DFT results

gas-phase reaction Nb(NMe2)5 + H2 → NbH(NMe2)4 + HNMe2 / ωB97M-V//PBE0-D3(BJ) (remark: not checked against measurements) / activation enthalpy at 298 K (one step, from separated reactants) 98.2 kJ/mol / Gibbs energy of activation at 298 K and 1 bar (one step, from separated reactants) 132 kJ/mol / Gibbs energy of activation at 500 K and 1 bar (one step, from separated reactants) 156 kJ/mol / Gibbs energy of activation at 700 K and 1 bar (one step, from separated reactants) 182 kJ/mol
tetragonal P42/nmc HfO2 with Y and Nb substituting 3.12% and 3.12% of the cations, respectively, cell and ions relaxed to zero stress, single Hf30YNbO64 SQS cell / r2SCAN+rVV10 (remark: not checked against measurements) / Hill bulk modulus 199 GPa / Hill shear modulus 61 GPa
a-InGaZnO4 (6.9 OH/nm²), C atom (in C3H9Si; bonded to 3 H and Si; one of 3 alike) of the adsorbed product of the step O-H* + SiMe3(NMe2) → O-SiMe3* + HNMe2, θ = 0.86 nm⁻² / r2SCAN+rVV10 (remark: one small patch, and a learned potential made the glass; the surface is metastable, as it has a lower form; the product may have lower forms) / bond length C-H 1.09 Å / bond length C-Si 1.87 Å / height above the adsorbate-free surface's top heavy atom 1.3 Å
clean Ru(0001), reaction Ru(chd)(CO)3 → Ru(chd)(CO)2* + CO* (Ru(chd)(CO)3 = tricarbonyl(1,3-cyclohexadiene)ruthenium) at a full inhibitor layer of (dimethylamino)trimethylsilane (bound by SiMe3(NMe2) → SiC5H14N* + ½ H2; 1.9 per nm²), slab cell with a surface area of 1.57 nm² / r2SCAN+rVV10 (remark: not checked against measurements; the inhibitors move aside, over an unknown barrier; the top may be a constrained point on the way into the layer) / transition-state energy (relative to the separated reactants) -0.50 eV / shift of the transition-state energy by the inhibitor (inhibited less uninhibited surface, each at its best site) 3.56 eV
Si–Ga pair (neutral atoms, isolated), lowest electronic state found, head-on collision, vs. center-of-mass energy / scalar-relativistic CCSD(T) (remark: not checked against measurements; less sure, as one determinant describes the pair poorly) / distance of closest approach (at 300 eV) 0.690 Å
alpha-Al2O3, Fe(i), charge 0, spin 1, about S6 symmetry, nucleus: Fe with 2 Al at 2.13 Å and 6 O at 2.13 Å, part of the defect and with the most spin / r2SCAN on HSE06 geometries / net spin on the atom (in its Voronoi cell) 1.918 electrons
fluorinated (-111) surface of monoclinic ZrO2 with 18.0 F atoms per nm², reaction Zr(acac)2* + F* + Hacac(g) → Zr(acac)3* + HF(g) at a top Zr atom (originally bonded to already come out onto the surface, 6.4 Å from its site, and has 6 F), with surface reconstruction, 1.33 nm² surface cell / r2SCAN+rVV10 (remark: not checked against measurements; crowded by its periodic images; includes a rearrangement of the surface; the surface has many rebuilt forms, and lower ones may exist; the surface is metastable, as it has a lower form) / reaction energy of the ligand's uptake 0.04 eV
isolated ZnO(0001) slab of 3 cation planes built from the P6_3mc wurtzite phase, (2×2) cell, OH⁻(ads) on the (+) face, H⁺(ads) on the (−) face, 2 of each per 36 Å² / one-shot HSE06 on r2SCAN+rVV10 orbitals and geometries (remark: not checked against measurements; sensitive to the arrangement of H; the k-mesh can miss a band edge) / ionisation energy (polarization's positive face) 5.25 eV / ionisation energy (polarization's negative face) 6.08 eV / electron affinity (polarization's positive face) 2.25 eV / electron affinity (polarization's negative face) 3.08 eV / calculated band gap (counting any surface states) 3.01 eV
gaseous ScCl2(OMe), name: dichloro(methoxo)scandium / ωB97M-V//ωB97X-D3(BJ) / Sc 3d share of the extra electron's orbital in the relaxed anion 55 % / Sc 4s share of the extra electron's orbital in the relaxed anion 30 % / share of the extra electron's orbital in the relaxed anion that lies outside the free atoms' occupied shells 15 % / root-mean-square radius of the extra electron's orbital in the relaxed anion 1.8 Å
a-Si3N4 with 4.3 NH2/nm² and 4.3 NH/nm², reaction C5H9O2* + H2O → tBuCOOH + OH* at a full inhibitor layer of pivalic acid (bound by tBuCOOH + NH2* → C5H9O2* + NH3; 3.4 per nm²), lateral cell area 1.16 nm², under 10 Pa of gas / transition-state theory on ωB97M-V//r2SCAN+rVV10 (remark: r2SCAN+rVV10 missed its lab check on layers' densities and losses; its edge-sharing tetrahedra may be unusually reactive; one patch of a glass that a learned potential made; the slab has a lower form) / Arrhenius activation energy of desorption of the gaseous product (250 °C) 0.92 eV / log10 of the rate constant of desorption of the gaseous product in s⁻¹ (250 °C) 8.8
HN(CH3)2 adsorbed on Mo/N-terminated β-Mo2N(001) / rev-vdW-DF2 / zero-point energy change on adsorption 0.07 eV / net Bader charge on the adsorbate 0.01 e / work function change on adsorption (one adsorbate per 1.08 nm²) -0.74 eV / highest harmonic wavenumber of the adsorbate 3283 cm-1
W/Ir(111) (single adatom) / RPBE (remark: the same calculation in r2SCAN+rVV10 missed its lab check on metal adatoms) / adsorption energy from the free atom (negative if bound) -6.130 eV